Computed values

| compound | symmetry | system | functional | density of states within about 0.2 eV of the Fermi level [states/eV per atom] |
|---|---|---|---|---|
| silver bismuth fluoride AgBi2F8 | C2/m | (110) face, 3.5 Å slab | DFT (LDA) | 0.420 |